Computed values

La7O5F11 (C2); DFT (r2SCAN); electron band mass: 1.74 mₑ